Compound, Space group, Functional, Magnetic moment per atom [μ_B/atom]
KBH4, R3m, r2SCAN, 0.00
AlSeBr, Pmn21, r2SCAN+rVV10, 0.00